Simulation summary

crystal, symmetry, case, functional, result
rhombohedral Al3Ca2Pd, R-3m, -, r2SCAN meta-GGA, ρ0 × λ (∥ c) 14.93 10⁻¹⁶ Ω m²
TiBC, P63/mmc, on the lattice of ScBC, DFT (PBEsol), ρ0 × λ (∥ c) 5.429 10⁻¹⁶ Ω m²
tetragonal Cu3Ru2, I4/mmm, -, r2SCAN meta-GGA, ρ0 × λ (∥ c) 21.14 10⁻¹⁶ Ω m²
hexagonal PtRu2, P6_3/mmc, -, r2SCAN meta-GGA, ρ0 × λ (∥ c) 5.535 10⁻¹⁶ Ω m²
tetragonal InLa2NSr, P4/mmm, -, DFT (PBEsol), ρ0 × λ (∥ c) 25.08 10⁻¹⁶ Ω m²; Poisson's ratio νH in the Hill approximation 0.233; longitudinal sound speed in the polycrystalline material 4.311 km/s; polycrystalline shear wave velocity 2.542 km/s; Debye temperature (elastic) 281.0 K
CdNi2AuN, P4/mmm, -, r2SCAN meta-GGA, ρ0 × λ (∥ c) 11.21 10⁻¹⁶ Ω m²
tetragonal In2Zn, I4/mcm, -, r2SCAN meta-GGA, ρ0 × λ (∥ c) 8.361 10⁻¹⁶ Ω m²
tetragonal AsBa4P, P4/mmm, -, r2SCAN meta-GGA, ρ0 × λ (∥ c) 33.82 10⁻¹⁶ Ω m²
rhombohedral MgZn5, R32, -, r2SCAN meta-GGA, ρ0 × λ (∥ c) 7.895 10⁻¹⁶ Ω m²
tetragonal In2Ni3Ti, P4/mmm, -, r2SCAN meta-GGA, ρ0 × λ (∥ c) 57.81 10⁻¹⁶ Ω m²
tetragonal CuInSn, P4_2/mmc, -, r2SCAN meta-GGA, ρ0 × λ (∥ c) 10.95 10⁻¹⁶ Ω m²
CuAuSn, R-3m, -, r2SCAN meta-GGA, ρ0 × λ (∥ c) 12.36 10⁻¹⁶ Ω m²
trigonal PdPtTe4, P-3m1, -, DFT (PBEsol), ρ0 × λ (∥ c) 14.71 10⁻¹⁶ Ω m²; Poisson's ratio νH in the Hill approximation 0.285; longitudinal sound speed in the polycrystalline material 3.450 km/s; polycrystalline shear wave velocity 1.893 km/s; Debye temperature (elastic) 217.5 K
tetragonal HfMgSb, P4/nmm, -, r2SCAN meta-GGA, ρ0 × λ (∥ c) 272.5 10⁻¹⁶ Ω m²
tetragonal LaPRh, I4_1md, -, DFT (PBEsol), ρ0 × λ (∥ c) 27.37 10⁻¹⁶ Ω m²
rhombohedral CSTi2, R3m, in the Hf2CS lattice, DFT (PBEsol), ρ0 × λ (∥ c) 97.12 10⁻¹⁶ Ω m²
tetragonal InSn, P4/mmm, -, DFT (PBEsol), ρ0 × λ (∥ c) 8.226 10⁻¹⁶ Ω m²
tetragonal AuCaLa2Sr, P4/mmm, in the SrCaLa2Rh lattice, DFT (PBEsol), ρ0 × λ (∥ c) 15.93 10⁻¹⁶ Ω m²
trigonal Mo5W, P-3m1, -, r2SCAN meta-GGA, ρ0 × λ (∥ c) 6.619 10⁻¹⁶ Ω m²
tetragonal CaPRu2Si, I4mm, -, r2SCAN meta-GGA, ρ0 × λ (∥ c) 11.60 10⁻¹⁶ Ω m²
ReB2-type B2Ru, P6_3/mmc, -, r2SCAN meta-GGA, ρ0 × λ (∥ c) 7.524 10⁻¹⁶ Ω m²
rhombohedral CaSr4, R-3m, -, r2SCAN meta-GGA, ρ0 × λ (∥ c) 36.50 10⁻¹⁶ Ω m²
trigonal C2NZr3, P-3m1, -, r2SCAN meta-GGA, ρ0 × λ (∥ c) 25.84 10⁻¹⁶ Ω m²
tetragonal Cu2Si, P4/nmm, -, r2SCAN meta-GGA, ρ0 × λ (∥ c) 8.986 10⁻¹⁶ Ω m²